Computed values

When an In atom (bonded to 6 O at 2.14 to 2.24 Å) in amorphous InGaZnO₄ quenched at 270 K/ps (no defects, quench #3) is calculated with r2SCAN (remark: such values missed their lab check, which had only other elements; a learned potential made the glass), the quadrupole coupling C_Q of ¹¹⁵In is -83 MHz and the field-gradient asymmetry η is 0.54. When wurtzite AlN with Y on 16.7% of the cation sites, with the dopants confined to every second basal plane (stress-free, Al40Y8N48 cell, single domain) is calculated with PBEsol (remark: not checked against measurements), the piezoelectric constant e33 is 1.69 C/m², the piezoelectric constant e31 is -0.61 C/m², the piezoelectric constant e15 is -0.42 C/m² and the piezoelectric constant e31,f of a clamped film is -1.32 C/m². We ran HSE06 on Ag on Si's site next to interstitial H in diamond cubic Si (Fd-3m) (net spin 1 μB at charge -1 and 0 μB at charge -2) (remark: one charge would lose its carrier to a band; this level is far from its measurements) and found that its transition level above valence band (-1/-2) is 1.14 eV and its transition level below conduction band (-1/-2) is 0.00 eV. We ran PBEsol + a Boltzmann size-effect model on MoPt2 (Immm) ((110) top surface, current along [1-11], single crystal with fully diffuse surfaces) (remark: not checked against measurements; its bulk resistivity comes from a calculation that missed its lab check; the lattice has imaginary phonons at 295 K in one or more functionals) and found that its square-wire resistivity at 295 K (5 nm wide) is 52.7 μΩ cm, its square-wire resistivity at 295 K (10 nm wide) is 37.2 μΩ cm and its square-wire resistivity at 295 K (20 nm wide) is 29.5 μΩ cm. We ran B3LYP-D4/C-PCM on the fourth intermediate in the aqueous cleavage of the Si-N bond of Si(NHSiH3)(NH2)2-NH2 (a cluster model of silicon nitride) by HF with H3O⁺ (3 further explicit waters, etchant at 1 mol/L, its parts already together, associative path; at this point: adduct) and found that its Si-N distance (bond to the leaving group) is 1.958 Å. We ran HSE06-D3(BJ)//r2SCAN+rVV10 on the reaction O-H* + MgCp2 → O-Mg(C5H5)* + CpH (first ligand exchange) on hydroxylated β-Ga₂O₃(010) with 5.8 terminal and 5.8 bridging OH/nm² (1.37 nm² surface cell) (remark: r2SCAN+rVV10 missed its lab check on barriers; a higher saddle may lie on the way) and found that its activation barrier (from the adsorbed state) is 0.34 eV, its transition-state energy (relative to the separated reactants) is -1.45 eV, its reverse barrier (from the adsorbed products) is 0.69 eV and its overall barrier (largest rise from any state to a later one, desorption included) is 0.76 eV. We ran r2SCAN with semicore states on an O atom (bonded to 2 In and 1 Zn at 1.92 to 2.12 Å) in amorphous In-Ga-Zn oxide (In:Ga:Zn = 5:1:6) (defect-free, quenched sample 3) (remark: such values missed their lab check; a learned potential made the glass) and found that its quadrupole coupling C_Q of ¹⁷O is -5.55 MHz. We ran r2SCAN-D4//ωB97X-D3(BJ) on gaseous GeF(dmamp) (name: (1-dimethylamino-2-methyl-2-propoxo)fluorogermanium) (remark: not checked against measurements; the ion is at best metastable; a dipole-bound anion wouldn't show in this basis) and found that its adiabatic electron affinity (the anion is rearranged) is -0.06 eV. We ran r2SCAN on r2SCAN+rVV10 geometries on a C atom (in C6H18N3Ti; bonded to 3 H and N; C-N 1.44 Å) of the adsorbed product of the step Ti(NMe2)4 → Ti(NMe2)3* + NMe2* on clean Mo(110) (adsorbed at an areal density of 0.89/nm²) (remark: the product may have lower forms; the hole is probably overscreened in this small cell) and found that its Bader charge of C (with the core hole, counting its charge) is -0.73 e and its adsorbate's gain of Bader electrons with the core hole (which overstates the charge transfer) is 0.66. We ran LDA on Y-doped monoclinic ZrO₂ (P21/c) with Y on 6.25% of cation sites and charge-compensating vacancies on 1.56% of O sites (stress-free, Zr₃₀Y₂O₆₃ SQS supercell, one configuration) and found that its shortest edge of the pseudocubic cell is 5.121 Å, its middle edge of the pseudocubic cell is 5.182 Å and its longest edge of the pseudocubic cell is 5.268 Å. We ran harmonic transition-state theory on r2SCAN+rVV10//rev-vdW-DF2 on NH₂NH(a) → NH₂N(a) + H(a) on the Ru(101̄5) facet (remark: the same calculation in rev-vdW-DF2 missed its lab check on barriers) and found that its log10 of the forward rate constant in s⁻¹ (200 °C) is 3.2, its log10 of the forward rate constant in s⁻¹ (300 °C) is 5.2, its log10 of the forward rate constant in s⁻¹ (400 °C) is 6.6 and its log10 of the backward rate constant in s⁻¹ (300 °C, per site at unit coverages) is 1.7. We ran ωB97M-V//ωB97X-D3(BJ) on the gas-phase dissociative ionization e⁻ + c-C4F7 → c-C4F6⁺ + F + 2 e⁻ (parent molecule: heptafluorocyclobutyl radical) (remark: not checked against measurements) and found that its thermochemical threshold energy at 0 K is 13.24 eV. When the band of the bend of OH bonded to Si (mixed with the Si-O stretch of OH bonded to Si; umbrella of SiH3 bonded to O; the 2nd highest in wavenumber of 3 such; one mode per cell) at the reacting site after the step O-H* + SiH3(NiPr2) → O-SiH3* + HNiPr2 on amorphous SiO2 with 4.1 OH per nm² (1.5 nm² cell) is calculated with r2SCAN+rVV10 (remark: such values missed their lab check in r2SCAN+rVV10; one small patch, and a learned potential made the glass; the product may have lower forms), the harmonic wavenumber is 993 cm-1. We ran PBE0-D3(BJ) on the gas-phase reaction SiBr3I → SiBr2I + Br (remark: not checked against measurements) and found that its reaction enthalpy at 298 K is 348.6 kJ/mol and its reaction entropy at 298 K and 1 bar is 152 J/(mol K). We ran HSE06 on an H interstitial near the interface of fully strained Al₀.₂₅Ga₀.₇₅N on GaN(0001) (5.2 Å into the Al0.25Ga0.75N from interface 2, the N face, (000-1), of GaN against Al0.25Ga0.75N, bonded to 1 Ga + 1 N at charge +1, bonded to 3 Ga at charge -1) (remark: one site in one model; this method missed its lab check) and found that its transition level above valence band of GaN (+1/-1) is 2.74 eV, its transition level below conduction band of GaN (+1/-1) is 0.47 eV, its transition level above valence band of Al0.25Ga0.75N (+1/-1) is 3.00 eV and its transition level below conduction band of Al0.25Ga0.75N (+1/-1) is 0.71 eV. We ran HSE06-D3(BJ)//r2SCAN+rVV10 on the etch step (*N)2(*NH)SiCl + HF(g) + HF(g) → (*N)2(*NH)SiF + HCl(g) + HF(g) (HF replacing Cl, with a second HF as the proton's relay) on β-Si₃N₄(0001) with 6.0 × 10¹⁴ Cl/cm² and 6.0 × 10¹⁴ NH/cm² (1.50 nm² surface cell) (remark: r2SCAN+rVV10 missed its lab check on barriers) and found that its activation barrier (from the adsorbed state) is 1.78 eV, its transition-state energy (relative to the separated reactants) is 1.26 eV and its reverse barrier (from the adsorbed products) is 2.19 eV. We ran LAK on r2SCAN geometries on an O atom (bonded to 1 Ga and 3 Zn; 3.88 Å from the defect) at an O vacancy (charge 0; the missing O was bonded to 1 Ga and 3 Zn; nearest metals Ga at 1.4 Å, Zn at 1.7 Å, Zn at 2.0 Å, Zn at 2.2 Å and In at 2.9 Å) in amorphous In-Ga-Zn oxide (In:Ga:Zn = 1:1:2) (remark: such values missed their lab check; a learned potential made the glass) and found that its quadrupole coupling C_Q of ¹⁷O is -2.51 MHz. When an O atom (bonded to 1 In and 2 Zn; to 1 In and 3 Zn without the defect; 2.92 Å from the defect) at an O vacancy holding two H (charge +2; as one H on metal and a hydroxyl; the missing O was bonded to 1 In and 3 Zn; nearest metals Zn at 1.9 Å, Zn at 2.2 Å, In at 2.3 Å, Zn at 2.8 Å and Zn at 3.1 Å) in amorphous indium-zinc oxide (1:5 In:Zn) is calculated with LAK on r2SCAN geometries (remark: such values missed their lab check; a learned potential made the glass), the quadrupole coupling C_Q of ¹⁷O is 3.60 MHz. When Rh thermal ALD on Rh(211) with Rh(C₂H₄)₂(acac) as precursor and H₂O as co-reactant (doses: 10 Pa for 2 s then 100 Pa for 10 s, with 5 s purges, acac: acetylacetonate) is calculated with a mean-field microkinetic model on r2SCAN+rVV10//rev-vdW-DF2 (worse than guessing on published processes) (remark: this model missed its lab check; every site acts as a step edge in the model; the model has no sink for the precursor's carbon, so any that stays limits growth; no sign that the precursor is stable; saturation is unsure, as dense layers rebuild the surface; the slab's lower magnetic state isn't used), the highest temperature of the ALD window (scanned from 50 to 400 °C) is 400 °C. When the reaction AlCl3(g) → AlCl2* + Cl* (dissociative adsorption; AlCl2 goes to the N atom and Cl to the Al atom) at two bonded surface atoms (bare Al and bare N) on AlN(101̄0) clean surface (1.23 nm² surface cell) is calculated with HSE06-D3(BJ)//r2SCAN+rVV10 (remark: r2SCAN+rVV10 missed its lab check on barriers), the activation barrier (from the adsorbed state) is 0.26 eV, the transition-state energy (relative to the separated reactants) is -4.39 eV and the reverse barrier is 0.35 eV. When the surface reaction TaBr₅* + H* → TaBr₄* + HBr* on the Si-terminated TaSi₂(101̄2) surface is calculated with r2SCAN+rVV10//rev-vdW-DF2 (remark: the same calculation in rev-vdW-DF2 missed its lab check; the barrier may be far too high, as the path may not begin at the reactant's lowest pose), the activation barrier from the separately adsorbed reactants is 1.37 eV. We ran r2SCAN+rVV10 on SiMe3F adsorbed on amorphous Al2O3 with 7.2 OH per nm² (coverage 0.90 per nm², intact) (remark: one small patch, and a learned potential made the glass; the surface is metastable, as it has a lower form) and found that its deformation energy of the surface is 0.28 eV, its deformation energy of the adsorbate is 0.08 eV, its interaction energy of the deformed adsorbate and surface is -1.19 eV and its nonlocal dispersion term of the adsorption energy is -0.33 eV. We ran PBEsol on the band of the torsion of OH bonded to Hf (mixed with the bend of OH bonded to Hf; 2 modes per cell) at the reacting site after the step Mo(CO)6 → Mo(CO)5* + CO on hydroxyl-terminated monoclinic HfO₂(1̄11) with 2.3 terminal and 2.3 bridged OH per nm² (cell area 1.3 nm²) (remark: not checked against measurements; the product may have lower forms; less sure, as it couples to atoms that were held) and found that its infrared intensity (per cell, field normal to the surface) is 57 km/mol. We ran r2SCAN-D4//ωB97X-D3(BJ) on the gas-phase dissociative electron attachment e⁻ + 4-NCC6H4NH2 → C7H4N⁻ (SMILES N#Cc1cc[c]cc1) + NH2 (parent molecule: 4-aminobenzonitrile) (remark: not checked against measurements) and found that its thermochemical threshold energy at 0 K is 2.73 eV. When W on Nb's site in ferroelectric LiNbO3 (R3c) is calculated with r2SCAN, the distance from the W atom to its nearest neighbour, O (charge +1) is 1.81 Å, the displacement of the W atom from the lattice site (charge +1) is 0.03 Å, the distance from the W atom to its nearest neighbour, O (charge 0) is 1.82 Å and the displacement of the W atom from the lattice site (charge 0) is 0.09 Å. We ran ωB97X-D3(BJ) on gaseous SiCl2(py)⁻ (doublet, anion of: dichloro(pyridine)silicon) and found that its zero-point energy is 2.491 eV. We ran LAK on r2SCAN geometries on an O atom (bonded to 3 Ga; 3.81 Å from the defect) at an O vacancy (charge +2; the missing O was bonded to 1 Ga and 2 Zn; nearest metals Zn at 2.4 Å, Zn at 2.6 Å, Ga at 2.8 Å, Ga at 3.4 Å and Ga at 3.4 Å) in amorphous In-Ga-Zn oxide (In:Ga:Zn = 1:3:2) (remark: such values missed their lab check; a learned potential made the glass) and found that its quadrupole coupling C_Q of ¹⁷O is 5.25 MHz. When V_O in wurtzite beryllium oxide (P6₃mc, no. 186) (charge -2, atom: Be with 3 O at 1.60 to 1.71 Å and 3 Be at 2.11 to 2.23 Å, 2.1 Å from the defect) is calculated with r2SCAN ΔSCF (remark: such values missed their lab check, which had only other elements), the core-level Be 1s binding-energy shift (relative to the perfect crystal) is -3.29 eV, the initial-state part of the Be 1s shift (relative to the perfect crystal) is -2.59 eV and the final-state (screening) part of the Be 1s shift (relative to the perfect crystal) is -0.70 eV. We ran ωB97M-V/SMD//B3LYP-D4 on the aqueous cleavage of the Si-Si bond of SiH(OSiH3)2-SiH3 (a cluster model of silicon's native oxide) by water (associative mechanism, in pure water, 3 extra water molecules treated explicitly) (remark: this method missed its lab check) and found that its electronic energy of the product complex relative to the separated reactants is -150.9 kJ/mol. When the surface reaction Al(iPr-amd)I2(ads) → AlI₂(ads) + iPr-amd(ads) on CoAl(110) (Al/Co termination) (iPr-amd: N,N'-diisopropylacetamidinate) is calculated with harmonic transition-state theory on r2SCAN+rVV10//rev-vdW-DF2 (remark: the same calculation in rev-vdW-DF2 missed its lab check on barriers; a bond is so stretched that an adsorbate may be little more than its pieces; only an estimate, as no saddle converged; the slab's lower magnetic state isn't used; further bonds break past the saddle), the log10 of the backward rate constant in s⁻¹ (300 °C, per site at unit coverages) is -12.8. We ran ωB97M-V//ωB97X-D3(BJ) on dissociative electron capture by gaseous AgCl(CO) to form atomic chlorine and Ag(CO)⁻ (a loose cluster of fragments) (remark: not checked against measurements) and found that its thermochemical threshold energy at 0 K is 3.16 eV. We ran r2SCAN on a vanadium-on-Zr substitution in monoclinic zirconia (P2₁/c, no. 14) (charge +1, atom: O with 1 V at 1.73 Å and 2 Zr at 2.33 to 2.34 Å, 1.7 Å from the defect) and found that its Bader charge of O (ground state) is -1.07 e and its change in the Bader charge of O (from the perfect crystal) is 0.23 e.